First-principles data

[transition-state theory on rev-vdW-DF2//r2SCAN+rVV10 (no better than guessing on published processes)] bare W(110) versus amorphous Si3N4 with 4.3 NH2 and 4.3 NH per nm², initial uptake of Hf(NO3)4 after the inhibitor acetylacetone (enol) (100 Pa; a layer with a one-molecule gap in each cell wherever it stays), precursor at 10 Pa (remark: this method missed its lab check on sticking probabilities; first steps on ideal surfaces, not a film's selectivity; one patch of a glass that a learned potential made; the slab has a lower form; this approach missed its lab check on selectivity; uptake on Si3N4 may be too high; uptake on W(110) may be too high): log10[uptake rate on W(110) / uptake rate on Si₃N₄] at 250 °C = 2.7, log10[uptake rate on W(110) / uptake rate on Si₃N₄] at 350 °C = 3.4